ωB97X-D3(BJ) predicts that the gas-phase protolysis RuOF4 + CH3CH(CH3)OH → RuO(CH3CH(CH3)O)F3 + HF has a distance between the Ru and F atoms of the reacting bond in the first reactant of 1.83 Å, a Mayer bond order of the reacting Ru-F bond in the first reactant of 0.83, a Hirshfeld charge of Ru in the first reactant of 1.00 e, a length of the hydrogen–oxygen bond that reacts in the second reactant of 0.96 Å and a second-reactant Mayer bond order for the H–O bond that undergoes reaction of 0.98.
optB88-vdW//rev-vdW-DF2 gives the reaction Ru(acac)2(CO)2(g) + Al(CH3)3(g) → RuAl(s) + 9/4 CHCCCH(g) + 6 CO(g) + 37/4 H2(g) (acac: acetylacetonate) (remark: this method missed its lab check, putting depositions too far uphill) a ΔE_elec of reaction of 18.49 eV, a free energy of reaction, ΔGr, at 200 °C and a partial pressure of 1 bar for each gas of 5.96 eV, a free energy of reaction, ΔGr, at 300 °C and a partial pressure of 1 bar for each gas of 3.84 eV and a free energy of reaction, ΔGr, at 400 °C and a partial pressure of 1 bar for each gas of 1.71 eV.
r2SCAN gives Si_{Hf}–Hᵢ in m-HfO₂ (net spin 0 μB at charge +1 and 1 μB at charge 0) (remark: one charge is never the lowest (negative U); such energies were too low in their lab check) an E_opt (vertical), electron photoionization to the conduction band from charge 0 of 3.67 eV.
PBEsol ΔSCF on r²SCAN+rVV10 geometries gives a Ti atom (in C2H8NOTi; bonded to O and N, and to 2 O of the surface) of the adsorbed product of the step (O)2Ti(NMe2)2* + H2O → (O)2Ti(NMe2)(OH)* + HNMe2 (earlier: Ti(NMe2)4 binds at O-H and loses NMe2 as HNMe2, then the grafted group loses NMe2 as HNMe2 to another O-H) on hydroxylated anatase TiO2(001), with 4.7 terminal OH per nm² (coverage 0.78 per nm²) (remark: its lab check passed, but had no case like this; the real surface's full reconstruction is left out; one NMe2 had taken a further hydrogen beforehand, which the equation doesn't show; its calibration, in a metal, may not carry over; the product may have lower forms; less sure, as electrons probably drifted into a level that the hole pulls down; less sure for a transition metal in a compound) a Ti 2p3/2 core ionization energy (relative to the vacuum level of the surface with no adsorbate, calibrated using one experimental peak) of 462.86 eV.
PBEsol on rescaled r²SCAN geometries gives a self-supporting film (orientation (0001), thickness 1.28 nm) of WC in P6̄m2 (9 atomic layers, both faces W-terminated, with 6.8 Cl atoms/nm² adsorbed in an ordered layer on the top face) (remark: this method missed its lab check on elements' work functions) a work function Φ averaged over both faces of 4.26 eV.
DD-PBE0 on HSE06 geometries gives Mg_{Si}–Mg_{Si} in low quartz (SiO₂) (charge -1, spin 1/2, about C1 symmetry, nucleus: Si with 4 O at 1.60 to 1.61 Å, 6.6 Å from the atom with the most spin) (remark: the isotropic part lacks core polarization) a Si-29 contact hyperfine constant of -0.28 MHz and an axial spin-dipolar term b of the ²⁹Si A-tensor (A∥ = a_iso + 2b) of -0.07 MHz.
r²SCAN+rVV10 gives the ligand transfer O* + COF2 → O-COF* + F*, which hands F to a top Zr atom (originally bonded to 6 O) on bare (1̄11) surface of monoclinic ZrO₂ (1.33 nm² cell) (remark: the saddle covers only a later part of the step) a zero-point correction to the activation barrier from the adsorbed state of -0.02 eV and a difference in zero-point vibrational energy between the transition state and the separated reactants of 0.04 eV.
r²SCAN-D4//ωB97X-D3(BJ) gives the gas-phase dissociative ionization e⁻ + YPhCl2 → YCl2 + Ph⁺ + 2 e⁻ (remark: not checked against measurements) a minimum energy thermochemically required for the reaction at 0 K of 11.50 eV.
r²SCAN+rVV10 predicts that a silicon dangling bond back-bonded to three silicon atoms near the interface of Si₂N₂O with Si(001) (1.0 Å into the Si from interface 2, total charge 0, reaction: Si• + H2 → Si-H + H) (remark: one path at one site in one model; an end point may not be fully relaxed; the same calculation in HSE06 missed its lab check) has a reaction energy referenced to isolated reactants, with the products fully separated of 1.33 eV.
HSE06 predicts that Ru_{Ge} in rutile GeO₂ in P4₂/mnm (charge +1, spin 3/2, about D2h symmetry, nucleus: Ge with 6 O at 1.85 to 1.91 Å, 2.93 Å from the atom with the most spin, mean of 2 alike) (remark: the isotropic part lacks core polarization) has an isotropic ⁷³Ge hyperfine constant of -7.19 MHz and a b(⁷³Ge) (hyperfine tensor with A∥ = a + 2b) of -0.40 MHz.
HSE06 on r²SCAN geometries gives an O atom (bonded to 2 In and 1 Ga; 3.91 Å from the defect) at an O vacancy holding one H (charge -1; as H on metal; the missing O was bonded to 2 In and 1 Ga; nearest metals Ga at 1.8 Å, In at 2.0 Å, In at 2.4 Å, In at 3.4 Å and In at 3.5 Å) in amorphous InGaO_x (In/Ga = 2/1) (remark: such values missed their lab check; a learned potential made the glass; it may ionize in a larger cell; metals trap two of the electrons, and in HSE06 such forms are almost never as stable as charge +1; includes a lasting rearrangement of the glass) a ¹⁷O C_Q of 4.70 MHz.
PBE0-D3(BJ)/SMD//B3LYP-D4 predicts that the Ge-H bond cleavage of cluster GeH(SiH₃)₂-H (SiGe model) by F⁻(aq) with NH₄⁺(aq) (3 further explicit waters, etchant at 1 mol/L, its parts already together, direct path with no adduct) (remark: this method missed its lab check) has a G(reactant complex) − G(separated reactants) at 25 °C of 28.6 kJ mol⁻¹, a Gibbs energy of the transition state relative to the separated reactants (Ge-F forms, Ge-N forms, Ge-H breaks and H transfer, 25 °C) of 142.8 kJ/mol and a ΔG of the product complex vs. separated reactants (25 °C) of 66.9 kJ mol⁻¹.
PBEsol on rescaled r²SCAN geometries gives the Co-Cl complex formed by replacing two Cu atoms with one Co and one Cl in Cu in Fm3̄m (108-site supercell) (remark: the same calculation in r2SCAN missed its lab check on indium's pairs in Cu and Ag) an E_bind for the most energetically favourable geometry found (positive if bound) of 0.061 eV.
HSE06 predicts that Be_{Si}–Hᵢ in 4H-SiC (4H polytype, charge 0, spin 1/2, on the quasi-cubic site of Si, about C1 symmetry, nucleus: Si with 4 C at 1.87 to 1.92 Å, 1.87 Å from the atom with the most spin) (remark: the isotropic part lacks core polarization) has a smallest-magnitude principal value of the ²⁹Si hyperfine tensor of 21.1 MHz, a median-magnitude eigenvalue of A(²⁹Si) of 25.3 MHz and a largest-magnitude principal value of the ²⁹Si hyperfine tensor of 26.6 MHz.
r2SCAN predicts that a Ga atom (bonded to 5 O; 2.61 Å from the defect) at interstitial H (charge -1; as a hydroxyl; nearest metals Zn at 2.6 Å, Ga at 2.6 Å, Zn at 2.7 Å, Zn at 2.8 Å and Ga at 2.9 Å) in amorphous GaZnO_x (Ga/Zn = 1/1) (remark: such values missed their lab check; a learned potential made the glass; metals trap two of the electrons) has a C_Q (e²qQ/h) of ⁷¹Ga of -12.2 MHz and an EFG asymmetry parameter η of 0.43.
r²SCAN on HSE06 geometries predicts that Y on Al's site next to Zr on Al's site in α-Al2O3 in R-3c (charge -1, spin 1, about C1 symmetry) has a total spin population on the Al atoms of 0.06 electrons, a total spin population on the O atoms of 0.54 electrons, a total spin population on the Y atoms of 0.33 electrons and a total spin population on the Zr atoms of 1.08 electrons.
RPBE at r²SCAN's lattice gives N_{O}–Y_{Hf} in HfZrO₄ in Pc (polar orthorhombic phase, Hf and Zr in alternate (001) planes, charge +2, at a 3-fold site of O, C1 symmetry, local vibrational mode: the only one) (remark: its lab check passed, but had no case like this) a harm. freq. of 914 cm⁻¹.
LAK with a full core hole on r²SCAN geometries gives an O atom (neighbours Zn at 1.97 Å (which has 4 O), In at 2.10 Å (5 O), Zn at 2.10 Å (4 O), In at 2.33 Å (6 O); 1.61 Å from the defect) at an O vacancy (charge +2; the missing O was bonded to 1 In and 2 Zn; nearest metals Zn at 2.0 Å, Zn at 2.1 Å, In at 2.3 Å, Zn at 3.2 Å and In at 3.6 Å) in amorphous InZnO_x (In/Zn = 5/1) (1 eV broadening, energy scale calibrated to ZnO's measured peak) (remark: not checked against measurements; a learned potential made the glass) an O K-edge σ_abs at peak 1 of 3 of 0.93 Mb, an O K-edge XANES peak height (absolute cross section, 2nd of 3 peaks) of 0.72 Mb and an O K-edge absorption cross section at the 3rd of 3 peaks of 0.62 Mb.
r2SCAN gives the 12 O atoms (those within 4 Å of the defect) at an O vacancy holding one H (charge +1; as H on metal; the missing O was bonded to 2 Ga and 1 Zn; nearest metals Ga at 1.8 Å, Zn at 2.1 Å, Ga at 2.7 Å, Ga at 3.6 Å and Ga at 3.6 Å) in amorphous Ga-Zn oxide (Ga:Zn = 2:1) (remark: not checked against measurements; a learned potential made the glass; without the cell's charged background, about 0.2 eV higher per unit of positive charge) an average initial-state O 1s BE shift vs. the same atoms in the defect-free cell of 0.21 eV.
r²SCAN+rVV10 + transition-state theory with a kT/h prefactor predicts that a Si dangling bond (backed by three N) near the interface of Si3N4 on GaN(1-100) (4.5 Å into the amorphous Si3N4 from interface 1, total charge 0, reaction: Si• + H2 → Si-H + H) (remark: one path at one site in one model; the released atom ends up bonded, not free; not checked against measurements) has a log10 of the forward rate constant (s⁻¹) from the ZPE-corrected barrier at 125 °C of 9.4 and a log10 of the forward rate constant (s⁻¹) from the ZPE-corrected barrier at 400 °C of 11.1.
rev-vdW-DF2 gives an ordered monolayer of the phosphonic acid C8H19O3P (R-PO(OH)2 → RPO3H* + ½ H2, R = octyl) on pristine Nb(110) (4.34 molecules per nm², 1 per cell) (remark: not checked against measurements) a ΔE_rxn per molecule (vs uncoated surface + gas, negative if favourable) of -3.67 eV, a monolayer formation energy per unit area from the uncoated surface and the gas (negative if favourable) of -15.9 eV/nm² and a work function of the unfunctionalized surface of 4.68 eV.
r2SCAN gives interstitial Cl (Clᵢ) diffusion in WSi₂ in I4/mmm (at the highest saddle for diffusion within the (001) plane, Cl next to 2 Si and 3 W, host Si displaced off the lattice sites) a lower Cl vibrational frequency ħω normal to the jump path in a rigid host lattice of 42 meV and a higher vibrational energy ħω of Cl perpendicular to the migration path (host atoms fixed) of 69 meV.
LDA gives a parallel bilayer of H-WTe2 on HfS2 sliding from AbC AbA to AbC BcB stacking (sites lettered from the bottom, anions in capitals, strained to a common lattice) (remark: not checked against measurements; rough, as the gap is nearly or fully closed) a change in the electrostatic potential offset (upper vacuum plateau minus lower) of -47.8 mV, a 2D ferroelectric polarization (half the magnitude of the out-of-plane dipole change per area on switching) of 0.212 pC/m, a sliding barrier (out of AbC AbA stacking) of 27.54 meV per unit cell, a sliding barrier per area (out of AbC AbA stacking) of 2.572 meV/Å², a sliding barrier (out of AbC BcB stacking) of 10.57 meV per unit cell and a peak interlayer shear stress (out of AbC AbA stacking) of 590 MPa.
r2SCAN gives a Ga atom (bonded to 4 O; 3.48 Å from the defect) at an O vacancy holding two H (charge 0; as two H on metals; the missing O was bonded to 2 In, 1 Ga and 1 Zn; nearest metals In at 2.0 Å, Ga at 2.3 Å, Zn at 2.6 Å, In at 2.6 Å and Zn at 3.5 Å) in InGaZnO₄ (amorphous, low density, 4.75 g/cm³) (remark: such values missed their lab check; a learned potential made the glass; includes a lasting rearrangement of the glass) a C_Q (e²qQ/h) of ⁷¹Ga of -26.4 MHz and an EFG asymmetry parameter η of 0.88.
r²SCAN with HSE06 band edges predicts that Ta_{Al} in GaAl₃P₄ in P4̄3m (an ordered alloy, in the growth that favours it most, with chemical potentials relative to the elements of -1 eV for Ta and -0.44 eV for Al) (remark: the defect may not keep this charge in a larger cell; not checked against measurements) has an E_f(q = -2, EF = E_VBM) of 8.61 eV.
HSE06 gives As_{N}–F_{N} in wurtzite GaN (net spin 1 μB at charge +1 and 0 μB at charge 0) (remark: one charge is never the lowest (negative U); such values missed their lab check) a full width at half maximum of the emission band at 0 K for hole capture at charge 0 of 0.43 eV.
RPBE on rescaled r²SCAN geometries gives a self-supporting film (orientation (010), thickness 0.93 nm) of RhSi in Pnma (6 atomic layers, 300 K, current along [001]) (remark: not checked against measurements) a ballistic-limit G/W of 2.27 G₀/nm, a ballistic conductance per unit cross-sectional area of 0.187 ×10¹⁵ S/m², a ballistic conductance per unit area relative to bulk of 0.824 and a conductivity relative to bulk at the same constant relaxation time of 0.434.
optB88-vdW//rev-vdW-DF2 gives surface Co(CO)(NO) splitting into Co(NO) and CO, all adsorbed, on Al/Co-terminated CoAl(110) precovered with 11.0 O per nm² (0.91 nm² cell) (remark: this method puts whole depositions too far uphill; the surface itself rearranges; the layer rearranges into a higher form than its reference, and a lower one may exist) a reaction energy E_rxn, non-interacting separate adsorbates of -0.47 eV.
HSE06 on r²SCAN geometries gives a Zn atom (neighbours O at 1.92, 1.97, 2.02 and 2.03 Å; nearest metal In at 2.91 Å; 1.92 Å from the defect) at an O vacancy (charge +2; the missing O was bonded to 2 In and 1 Zn; nearest metals Zn at 1.9 Å, In at 1.9 Å, In at 2.3 Å, In at 3.1 Å and In at 3.2 Å) in In-Ga-Zn oxide (amorphous, 4:1:1 metal atomic ratio) (remark: such values missed their lab check; a learned potential made the glass) a C_Q (e²qQ/h) of ⁶⁷Zn of -22.2 MHz and an EFG asymmetry parameter η of 0.43.
HSE06 + transition-state theory with a kT/h prefactor predicts that a Ge dangling bond backed by two Si and one Ge near the interface of SiO₂ on relaxed Si₀.₅Ge₀.₅(001) (0.9 Å into the Si0.5Ge0.5 from interface 1, total charge 0, reaction: Ge-H + H2O → Ge-OH + H2) (remark: one path at one site in one model; not checked against measurements) has a log10 of the forward rate constant (s⁻¹) from the ZPE-corrected barrier at 125 °C of -12.5, a log10 of the forward rate constant (s⁻¹) from the ZPE-corrected barrier at 400 °C of -1.9, a log10 of the reverse-reaction rate per second with zero-point vibrational energy correction, 125 °C of 3.0 and a log10 of the reverse-reaction rate per second with zero-point vibrational energy correction, 400 °C of 7.3.
r2SCAN gives Al migration by the vacancy mechanism in cubic Sc2O3 in Ia-3 (path: the lowest for long-range travel, on Sc's site, paired with a vacancy of Sc, charge -3) (remark: a rival form or path lies close; the pair may not be bound; not checked against measurements) a ΔP_min, lowest principal value of the transition-state elastic dipole tensor less the orientational average of the ground-state one (P > 0 for expansion) of -8.6 eV, a ΔP2 (ΔP1 ≤ ΔP2 ≤ ΔP3), principal values of the saddle-point elastic dipole minus the orientation-averaged ground-state dipole, positive = expansive of 0.7 eV and a largest principal value of the saddle-point elastic dipole tensor relative to the orientationally averaged ground-state dipole tensor (positive for lattice expansion) of 9.0 eV.
HSE06 on r²SCAN geometries predicts that a Zn atom (neighbours O at 1.93, 1.93 and 2.08 Å; nearest metal Zn at 2.64 Å; 1.68 Å from the defect) with the most spin in its sphere at an O vacancy with one H 2.3 Å away (charge 0; as H on metal; the missing O was bonded to 1 In and 3 Zn; the metals nearest to the vacant site are Zn at 1.7 Å, Zn at 1.8 Å, Zn at 1.8 Å, In at 2.3 Å and Ga at 3.6 Å) in In-Ga-Zn oxide (amorphous, 1:1:4 metal atomic ratio) (remark: not checked against measurements; a learned potential made the glass; it may ionize in a larger cell; the isotropic part lacks core polarization; this form is never the stable one in HSE06) has an isotropic value of the ⁶⁷Zn hyperfine A tensor of 220 MHz, a principal ⁶⁷Zn HFCC (smallest in magnitude) of 206 MHz, a zinc-67 principal hyperfine parameter A of intermediate magnitude of 211 MHz and a ⁶⁷Zn hyperfine principal value (largest in magnitude) of 243 MHz.